DFT results

crystal; case; method; remark; result
conversion of adsorbed CH2CHCC and adsorbed oxygen into adsorbed CHCHCC and adsorbed OH on Rh(100); -; r2SCAN+rVV10//rev-vdW-DF2; the same calculation in rev-vdW-DF2 missed its lab check; activation energy relative to the separately adsorbed reactants 1.51 eV
Al(CH3)3* + NiCl2* -> Al(CH3)3Cl* + NiCl* on Al-terminated Ni2Al3 (10-11); -; r2SCAN+rVV10//rev-vdW-DF2; "the same calculation in rev-vdW-DF2 missed its lab check; further bonds break past the saddle"; activation energy relative to the separately adsorbed reactants 0.81 eV
reaction Ir(MeCp)(cod)* + O* → Ir(cyclo[C(CH2)CHCHCHCH])(cod)* + OH* on Ir(111) precovered with 7.4 O per nm²; 1.61 nm² cell, cod: 1,5-cyclooctadiene; RPBE//rev-vdW-DF2; "includes a transfer of charge that depends on the cell, and is probably overstated; the barrier may be too high, as the path starts above the reactants' lowest state"; activation energy relative to the separately adsorbed reactants 0.87 eV
H2* + F* → HF* + H* over Mo(321) at an F precoverage of 10.8 per nm²; 1.11 nm² surface supercell; optB88-vdW//rev-vdW-DF2; the same calculation in rev-vdW-DF2 missed its lab check on clean surfaces' barriers; "activation energy relative to the separately adsorbed reactants 1.07 eV; reverse activation barrier from the separately adsorbed products 0.69 eV"
reaction ZrHCpCl2* + H* → ZrCpCl2* + H2* on Al-terminated D023-ZrAl3(110); -; optB88-vdW//rev-vdW-DF2; "the same calculation in rev-vdW-DF2 missed its lab check; a lower minimum lies just before the saddle"; activation energy relative to the separately adsorbed reactants 1.53 eV